DFT results

crystal, space group, theory, calculated least direct gap by G0W0 with spin-orbit coupling [eV], calculated excess of the least direct gap over the band gap by G0W0 with spin-orbit coupling [eV]
Ag3GaO8P2, "C2/m, monoclinic", G0W0@r2SCAN (with r2SCAN's spin-orbit coupling added), 3.91, 0.19